Compound, Symmetry, Case, Method, Remark, Result
(10-10) Mo5Ta surface, P-3m1, d_slab = 11.6 Å, DFT (r2SCAN), -, density of states within about 0.2 eV of the Fermi level 0.666 states/eV per atom
(101) AlCa4Sn3 surface, I4/mcm, d_slab = 5.3 Å, DFT (LDA), -, density of states within about 0.2 eV of the Fermi level 0.653 states/eV per atom
(010) C2OZr3 surface, C2/m, d_slab = 14.7 Å, hybrid DFT (HSE06), -, density of states within about 0.2 eV of the Fermi level 0.268 states/eV per atom
(100) FeNi4Pd surface, C2/m, d_slab = 7.5 Å, DFT (PBEsol), -, density of states within about 0.2 eV of the Fermi level 1.153 states/eV per atom; spin polarisation near the Fermi level -70.67 %; largest spin moment on one atom 2.829 μB
(010) HfSc4Y surface, Amm2, d_slab = 9.8 Å, DFT (PBEsol), -, density of states within about 0.2 eV of the Fermi level 1.614 states/eV per atom
Cu4Ge2Mn3, P-62m, -, DFT (r2SCAN), -, density of states within about 0.2 eV of the Fermi level 0.270 states/eV per atom; spin polarisation near the Fermi level -8.01 %; largest spin moment on one atom 3.716 μB
(110) Fe3NiPt2 surface, P4/mmm, d_slab = 3.7 Å, hybrid DFT (HSE06), -, density of states within about 0.2 eV of the Fermi level 0.292 states/eV per atom; largest spin moment on one atom 3.591 μB
MgSr2Zn, -, "film with its surfaces parallel to the (110) planes, ≈14-Å-thick layer, indices in the ordered crystal's lattice basis", hybrid DFT (HSE06), -, density of states within about 0.2 eV of the Fermi level 0.712 states/eV per atom
(101) As2PdY surface, P4/nmm, d_slab = 11.1 Å, TM, -, density of states within about 0.2 eV of the Fermi level 0.577 states/eV per atom
(10-11) CuIn4Pt2 surface, R-3m, d_slab = 7.4 Å, DFT (LDA), -, density of states within about 0.2 eV of the Fermi level 0.428 states/eV per atom
(110) GaNi2Ta surface, Fm-3m, d_slab = 6.3 Å, hybrid DFT (HSE06), -, density of states within about 0.2 eV of the Fermi level 0.516 states/eV per atom
Y2Nb2C3, C2/m, "(001) surface, 10.9 Å film", HISS+SOC, -, density of states within about 0.2 eV of the Fermi level 0.265 states/eV per atom
Ge2Pt, -, "film with its surfaces parallel to the (110) planes, with a thickness of about 11 Å", rev-vdW-DF2, -, density of states within about 0.2 eV of the Fermi level 0.380 states/eV per atom
KMnTe2, I-4m2, -, hybrid DFT (HSE06), -, density of states within about 0.2 eV of the Fermi level 0.275 states/eV per atom; spin polarisation near the Fermi level 100 %; largest spin moment on one atom 4.335 μB
(010) Ag2AlBaSe4 surface, I222, d_slab = 10.7 Å, DFT (PBEsol), -, density of states within about 0.2 eV of the Fermi level 0.416 states/eV per atom
AlCuNiZr, P-6m2, -, optPBE-vdW, -, density of states within about 0.2 eV of the Fermi level 0.649 states/eV per atom
Ag4Au, -, "film with its surfaces parallel to the (10-11) planes, approx. thickness: 10 Å, orientation: {733} (parent cubic basis), substitution: Li for outermost Ag", DFT (r2SCAN), -, density of states within about 0.2 eV of the Fermi level 0.243 states/eV per atom
HfZrAsP, R3m, "(11-20) surface, 5.5 Å film", DFT (r2SCAN), -, density of states within about 0.2 eV of the Fermi level 0.450 states/eV per atom
InMg3Pd2, P4/mmm, -, r2SCAN+SOC, -, density of states within about 0.2 eV of the Fermi level 0.309 states/eV per atom
CMo2N2Ta, P-6m2, -, DFT (PBEsol), -, density of states within about 0.2 eV of the Fermi level 0.319 states/eV per atom; shear modulus (Hill average) 245.9 GPa; Young's modulus (Hill average) 604.5 GPa; elastic constant C11 682.7 GPa; elastic constant C12 195.8 GPa; elastic constant C13 187.3 GPa
BaCaZn, P4/nmm, "(110) surface, 10.9 Å film", DFT (LDA), -, density of states within about 0.2 eV of the Fermi level 0.959 states/eV per atom
Br2Cl4Rb2Ru, I4/mmm, -, DFT (r2SCAN), "doubtful: the run may have ended in a false, metastable or unconverged electronic or spin state", density of states within about 0.2 eV of the Fermi level 0.476 states/eV per atom; spin polarisation near the Fermi level -100 %
(11-20) hcp Au surface, -, d_slab = 7.2 Å, DFT (LDA), doubtful, density of states within about 0.2 eV of the Fermi level 0.265 states/eV per atom
SbNbSe4, C2/m, "sheet, 2 layers", DFT (PBEsol), "doubtful: the cells may differ in a second way, such as a distortion that only some of them made, so their differences needn't come from the stated change", density of states within about 0.2 eV of the Fermi level 0.181 states/eV per atom
CuAl4, R-3m, "(10-11) surface, 4.9 Å film", DFT (PBEsol), doubtful, density of states within about 0.2 eV of the Fermi level 0.391 states/eV per atom
C4CrNb2Zr, R3m, -, hybrid DFT (HSE06), -, density of states within about 0.2 eV of the Fermi level 0.187 states/eV per atom; spin polarisation near the Fermi level 4.66 %; largest spin moment on one atom 2.369 μB
Ti4SiBi2, -, "(101) film, about 9 Å thick (on the ordered crystal's own axes), with Zr for the outermost Ti", hybrid DFT (HSE06), -, density of states within about 0.2 eV of the Fermi level 0.640 states/eV per atom
(110) MnTiVW surface, F-43m, d_slab = 4.2 Å, hybrid DFT (HSE06), -, density of states within about 0.2 eV of the Fermi level 0.768 states/eV per atom
(100) CoIr2Zn surface, I-4m2, d_slab = 3.7 Å, DFT (PBEsol), -, density of states within about 0.2 eV of the Fermi level 0.950 states/eV per atom; spin polarisation near the Fermi level 22.10 %; largest spin moment on one atom 1.033 μB
CoFe3, P4/nmm, -, EV93, -, density of states within about 0.2 eV of the Fermi level 0.412 states/eV per atom; spin polarisation near the Fermi level -28.24 %; largest spin moment on one atom 2.703 μB
Ag2FeLa5, -, "film with its surfaces parallel to the (010) planes, thickness t ≈ 12 Å (ordered-cell indices), Y substitution at the outermost La sites", DFT (r2SCAN), -, density of states within about 0.2 eV of the Fermi level 0.986 states/eV per atom
(001) B20 GaPd surface, -, d_slab = 7.3 Å, DFT (r2SCAN), -, density of states within about 0.2 eV of the Fermi level 0.323 states/eV per atom